G0W0@ωB97X-D3(BJ)//ωB97X-D3(BJ) run on gaseous CaMe2, name: dimethylcalcium (remark: not checked against measurements) finished: binding energy of occupied level 2 (counted from the highest, with levels of like energy grouped) = 8.6 eV, binding energy of occupied level 3 (counted from the highest, with levels of like energy grouped) = 12.3 eV, binding energy of occupied level 4 (counted from the highest, with levels of like energy grouped) = 20.2 eV
HSE06 hybrid DFT run on diamond (C), defect pair of B at a substitutional site and S at a substitutional site, charge 0, spin 1/2, about Cs symmetry, nucleus: C with 3 C at 1.52 to 1.54 Å and 1 B at 1.55 Å, 2.53 Å from the atom with the most spin finished: isotropic ¹³C hyperfine coupling a = 21.5 MHz, axial ¹³C hyperfine coupling b (A∥ = a + 2b) = 1.49 MHz, net spin on the atom (in its Voronoi cell) = 0.024 electrons, net s spin on the atom (in its PAW sphere) = 0.003 electrons, net p spin on the atom (in its PAW sphere) = 0.007 electrons
HSE06 hybrid DFT run on zircon (ZrSiO4), Zn-on-Si substitution, using elemental reference phases for the atomic chemical potentials (remark: not checked against measurements) finished: formation energy with Fermi level in mid gap = 6.28 eV, most stable charge with Fermi level in mid gap = -2 e, formation energy with Fermi level at valence band top (charge -1) = 11.28 eV, formation energy with Fermi level at valence band top (charge -2) = 12.74 eV
r2SCAN meta-GGA run on amorphous indium gallium zinc oxide with an atomic ratio of In:Ga:Zn = 1:4:1, O atom (bonded to 3 Ga and 1 Zn; 2.60 Å from the defect) at an O vacancy holding two H (charge +2; as one H on metal and a hydroxyl; the missing O was bonded to 1 In, 1 Ga and 1 Zn; nearest metals Ga at 2.0 Å, In at 2.2 Å, Zn at 2.2 Å, Ga at 3.2 Å and Ga at 3.8 Å) (remark: such values missed their lab check; a learned potential made the glass) finished: quadrupole coupling C_Q of ¹⁷O = -2.30 MHz, field-gradient asymmetry η = 0.73
r²SCAN+rVV10 run on SiO2(0001) (α-quartz) bearing 9.7 F nm⁻², etch step (*O)SiF3 + F(g) → *O• + SiF4(g) (F• breaking the last Si-O back bond, from the Si side; once the site has reacted with 1 HF), in-plane supercell area: 1.44 nm2 (remark: not checked against measurements) finished: adsorption energy before reaction (negative if bound) = -0.13 eV, reaction energy (from the separated reactants to the separated products) = -0.62 eV, reaction energy (from the separated reactants to the adsorbed products, before desorption) = -1.11 eV, desorption energy of the gaseous product = 0.49 eV
DD-RSH-CAM run on ordered ZnSe0.25S0.75 in P-43m, K-on-Zn substitution, ordered phase of the alloy (remark: a lower state may be missing; a further charge may be stable; this method missed its lab check) finished: highest stable charge = 1 e, lowest stable charge = -1 e
HSE06 hybrid DFT run on rutile SnO2, N-on-O substitution, total magnetic moment 1 μB for q = 0 and 0 μB for q = -1 (remark: such barriers missed their lab check, and real ones can be far lower) finished: classical capture barrier from the configuration-coordinate curves (electron capture at charge 0) = 0.10 eV, Marcus capture barrier (electron capture at charge 0) = 0.10 eV, classical capture barrier from the configuration-coordinate curves (hole capture at charge -1) = 0.56 eV, Marcus capture barrier (hole capture at charge -1) = 0.51 eV
r²SCAN+rVV10 run on magnesium-doped tetragonal Hf0.25Zr0.75O2 (space group P42/nmc) with Mg on 6.25% of its cation sites and compensating vacancies on 3.12% of its O sites, fully relaxed, single Zr23Hf7Mg2O62 SQS finished: volume per cation site = 33.21 Å³
HSE06-D3(BJ)//r²SCAN+rVV10 run on (100) LiF, ligand transfer F* + HfCl4 → Cl* + HfFCl3, which hands Cl to a top Li atom (originally bonded to 5 F), in-plane supercell area: 1.18 nm2 (remark: not checked against measurements) finished: adsorption energy before reaction (negative if bound) = -1.30 eV, reaction energy (from the separated reactants to the separated products) = -0.02 eV
r²SCAN on HSE06 geometries run on monoclinic HfO2, defect pair of a C-on-O substitution and a Mg-on-Hf substitution, charge +1, spin 1/2, on the O site with 3 Hf at a mean 2.08 Å, about C1 symmetry, nucleus: O with 1 C at 1.41 Å, 2 Hf at 2.22 to 2.42 Å and 1 Mg at 2.34 Å, 1.41 Å from the atom with the most spin finished: quadrupole coupling eQVzz/h of ¹⁷O = -7.77 MHz, net spin on the atom (in its Voronoi cell) = 0.114 electrons
rev-vdW-DF2 run on TiO on N/Ti-terminated TiN(100) finished: net Bader charge on the adsorbate = -0.03 e, work function change on adsorption (one adsorbate per 1.07 nm²) = 0.19 eV, highest harmonic wavenumber of the adsorbate = 781 cm-1
r2SCAN meta-GGA run on romarchite (SnO), defect pair of a F-on-O substitution and a Na-on-Sn substitution, net charge 0 e finished: Bader charge of O (mean over 2 atoms 2.3 Å from the defect's centre) = -1.32 e, Bader charge of Sn (mean over 2 atoms 2.8 Å from the defect's centre) = 1.33 e, Bader charge of O (one atom 3.0 Å from the defect's centre) = -1.33 e, Bader charge of Sn (one atom 3.1 Å from the defect's centre) = 1.33 e, Bader charge of O (mean over 2 atoms 3.4 Å from the defect's centre) = -1.31 e, Bader charge of Sn (mean over 2 atoms 3.8 Å from the defect's centre) = 1.32 e
PBEsol on r²SCAN+rVV10 geometries run on freestanding (111)-oriented Hf0.5Zr0.5O2 thin film 6 cation layers thick, cut from the ferroelectric orthorhombic Pca2_1 phase, polar axis c, Hf and Zr in alternate planes, with 1 × (OH⁻ added on the positive face and H⁺ added on the negative face), doped with 1 Sr for Hf and 1 O vacancy per 45 Å² cell, dopants in the outermost cation layer at the polarization's positive face (remark: the same calculation in r2SCAN+rVV10 missed its lab check; includes a lasting rearrangement of the host; the doped film is only metastable with the dopants in the middle; includes a rearrangement of a face with the dopants in the middle) finished: segregation energy from the film's middle (negative if favorable) = -2.601 eV per Sr
PBEsol on HSE06 geometries run on sinoite (Si2N2O), defect pair of a C-on-N substitution and a C-on-N substitution, charge 0, spin 1, about C1 symmetry, nucleus: Si with 1 O at 1.62 Å, 1 N at 1.72 Å and 2 C at 1.81 to 1.82 Å, 1.82 Å from the atom with the most spin finished: net spin on the atom (in its Voronoi cell) = 0.035 electrons
rev-vdW-DF2 run on the reaction Ru(hfac)* + O* → Ru* + CF3C(O)2CHC(CF3)O* on Ru(0001), hfac: hexafluoroacetylacetonate (remark: this method missed its lab check; the saddle is only one stage's, and another may be higher; the barrier may be far too high, as the path may not begin at the reactant's lowest pose; DFT didn't follow the whole path) finished: activation barrier from the separately adsorbed reactants = 1.65 eV
RPBE at r²SCAN's lattice run on wurtzite AlN in P6_3mc, defect pair of a Zr-on-Al substitution and a H interstitial, Cs-symmetric defect, net charge -1 finished: mean distance from H to 2 Al neighbours (for the defect's H) = 1.781 Å
r2SCAN meta-GGA run on interstitial H near the interface of HfO2 on Si(001), 0.1 Å into the amorphous HfO2 from interface 2, the lower (001) face of Si against HfO2, bonded to 2 Si at charge +1, bonded to 1 Si at charge -1 (remark: one site in one model; one charge is only metastable; its rebonding leaves an atom further out short of a bond; the same calculation in HSE06 missed its lab check) finished: transition level above valence band of Si (0/-1) = -0.01 eV
binary-encounter-Bethe (BEB) theory on G0W0 levels//ωB97X-D3(BJ) run on gaseous SiHBr, name: bromosilylene (remark: not checked against measurements) finished: total electron-impact ionization cross section at 70 eV = 8.51 Å², total electron-impact ionization cross section at 100 eV = 7.78 Å², total electron-impact ionization cross section at 200 eV = 5.65 Å², total electron-impact ionization cross section at 500 eV = 3.09 Å², total electron-impact ionization cross section at 1000 eV = 1.82 Å²
r²SCAN+rVV10 + harmonic transition-state theory on rescaled r²SCAN geometries and vibrations run on Ti in P6_3/mmc, interstitial P diffusion, highest-D direction, (001) in-plane (remark: not checked against measurements; most of the impurity would be trapped at vacancies, so a measured diffusivity would be lower; reaching this path from the most stable site may cost more) finished: log10 of the diffusivity in m²/s (100 °C) = -15.6, log10 of the diffusivity in m²/s (400 °C) = -11.1, log10 of the diffusivity in m²/s (800 °C) = -9.0, activation energy of diffusion (Arrhenius slope at 400 °C) = 0.75 eV, log10 of the diffusion prefactor D0 in m²/s (400 °C) = -5.5
B2GP-PLYP-D3(BJ)//ωB97X-D3(BJ) run on reaction SbH2(NiPr2)(g) → SbH2(g) + NiPr2(g) (remark: not checked against measurements) finished: bond dissociation energy at 0 K = 2.00 eV
r2SCAN meta-GGA run on ZnS (wurtzite), Ca content 33.3% of cation sites, fully relaxed, single Zn32Ca16S48 SQS (remark: not checked against measurements) finished: longitudinal sound speed along c at open circuit = 4.83 km/s
LAK on r²SCAN geometries run on GaSb (F-43m) with Si on 3.12% of the Sb sites (5.5×10²⁰ cm⁻³), periodic array of neutral dopants, at the undoped r2SCAN+rVV10 lattice, no spin-orbit coupling (remark: not checked against measurements) finished: Fermi level below the valence band edge (undoped host with as many holes in rigid bands) = 0.255 eV, density of states at the Fermi level (undoped host with as many holes in rigid bands) = 3.4e+21 per eV per cm³
PBEsol on r²SCAN geometries run on ScAl in Pm-3m, Bi migration by the vacancy mechanism, on Al's site, paired with a vacancy of Al (remark: not checked against measurements) finished: solute-vacancy binding energy (positive if they attract) = 0.35 eV
r²SCAN on r²SCAN+rVV10 geometries run on Os-doped 2H-MoS2 (P63/mmc) with 4.17% of Mo sites substituted (7.7×10²⁰ cm⁻³), bulk layered material, dopants in the neutral charge state, periodically repeated, pristine-host r2SCAN+rVV10 cell, C2v (mm2) point symmetry at the dopant site, without SOC (remark: not checked against measurements; one dopant per cell can't show mixed charge states) finished: number of free carriers per dopant in the host's bands = 0.00
ωB97X-D3(BJ) run on gas-phase reaction MoOCl4 + CH3C(O)OH → MoO(CH3C(O)O)Cl3 + HCl finished: Mo-Cl distance (reacting bond in the first reactant) = 2.27 Å, Mo-Cl Mayer bond order (reacting bond in the first reactant) = 1.09, Hirshfeld charge on the Mo in the first reactant = 0.82 e, H-O distance (reacting bond in the second reactant) = 0.97 Å, H-O Mayer bond order (reacting bond in the second reactant) = 0.95
r2SCAN meta-GGA run on amorphous InGaZnO4 (cooled at 270 K/ps), O atom (bonded to 1 In, 1 Ga and 1 Zn; 1.62 Å from the defect) at interstitial H (charge -1; as a hydroxyl; nearest metals In at 2.4 Å, In at 2.6 Å, Zn at 2.6 Å, Zn at 2.8 Å and Ga at 2.9 Å) (remark: such values missed their lab check; a learned potential made the glass; it may ionize in a larger cell; metals trap two of the electrons, and in HSE06 such forms are almost never as stable as charge +1; includes a lasting rearrangement of the glass) finished: quadrupole coupling C_Q of ¹⁷O = 2.16 MHz, field-gradient asymmetry η = 0.58
PBE0-D3(BJ)//ωB97X-D3(BJ) run on gas-phase dissociation PtCl2(PMe3) → PtCl2 + PMe3 (remark: not checked against measurements) finished: bond dissociation energy at 0 K = 3.08 eV
LAK on r²SCAN+rVV10 geometries run on F-doped 2H-MoS2 (P63/mmc) with 2.08% of S sites substituted (7.7×10²⁰ cm⁻³), bulk, supercell with neutral dopants, fixed undoped r2SCAN+rVV10 lattice, Wyckoff site symmetry m, spin-orbit coupling omitted (remark: not checked against measurements; another form is close in energy, and other methods may prefer it) finished: energy of the conduction valley at K relative to the band edge (undoped host) = 0.040 eV, change on doping in the energy of the conduction valley at K relative to the band edge = -0.020 eV
TASK run on interstitial O near the interface of amorphous Al2O3 on bixbyite In2O3(001), 0.0 Å into the amorphous Al2O3 from interface 2, bonded to 2 Al + 1 O at charge +2, bonded to 4 In at charge -2 (remark: one site in one model; the defect moves or rebonds away from this site; its depth differs with its charge; the same calculation in HSE06 missed its lab check) finished: effective correlation energy U (charge -1) = -0.92 eV
PBEsol on HSE06 geometries run on monoclinic ZrO2 in P21/c, Nb on Zr's site next to a vacancy of O, charge 0, spin 1/2, on the O site with 4 Zr at a mean 2.21 Å, about C1 symmetry, nucleus: Zr with 6 O at 2.04 to 2.25 Å, 3.46 Å from the atom with the most spin (remark: hardly checked against measurements for such a metal; the isotropic part is numerically unsure by about 3 MHz; the isotropic part lacks core polarization) finished: isotropic ⁹¹Zr hyperfine coupling a = 3.97 MHz
r²SCAN-D4//ωB97X-D3(BJ) run on the gas-phase ion-pair formation e⁻ + TiCl2(NMe2)2 → TiCl2(NMe2)⁻ + NMe2⁺ (rearranged) + e⁻ (remark: not checked against measurements) finished: thermochemical threshold energy at 0 K = 8.20 eV
DD-r²SCAN run on β-Si3N4 in P63/m, C on N's site next to interstitial H, on the N site with 3 Si neighbours at a mean 1.74 Å, net spin 1 μB at charge -1 and 0 μB at charge -2, in a metastable form at charge -2 (remark: one charge is never the lowest (negative U); the pair isn't bound at some charges) finished: transition level above valence band (-1/-2) = 6.09 eV, transition level below conduction band (-1/-2) = 0.86 eV